Computed values

crystal & space group & case & method & remark & result \\
\hline
AlN(0001), with three F for every four top Al atoms & - & surface Al atom (bonded to F and 3 N; 1.7 Å below the adsorbate-free surface's top heavy atom; one of 2 alike) beside intact adsorbed SiCl4, coverage 1.00 per nm² & r2SCAN on r2SCAN+rVV10 geometries & the slab has an unscreened polarization field; at best metastable, as a reacted form is lower; a bond of the surface opens & net Bader charge of the aluminum atom in the ground state 2.43 e; Bader charge of Al with the core hole (hole charge included) 2.79 e \\
alpha-Al2O3 & R-3c & La on Al's site next to a vacancy of Al, charge -3, atom: Al with 6 O at 1.84 to 1.98 Å, 2.4 Å from the defect & r2SCAN & - & net Bader charge on Al in the ground state 2.51 e; Δq$_{Bader}$(Al) relative to the pristine bulk 0.00 e \\